Simulation summary

Na2CeYS4 [P2/m]; DFT (r2SCAN); mean Bader basin volume (Na): 9.5 Å³; mean Bader basin volume (Ce): 20.0 Å³; mean Bader basin volume (Y): 14.6 Å³; mean Bader basin volume (S): 34.1 Å³
AlGaMgSeTe3 [P1]; r2SCAN+rVV10; quadrupole coupling size (Ga): 3.47 MHz; highest NQR line (Ga): 1.74 MHz; field gradient Vzz (Al): 0.47 ×10²¹ V/m²; field gradient's asymmetry (Al): 0.42; quadrupole coupling size (Al): 1.68 MHz; highest NQR line (Al): 0.487 MHz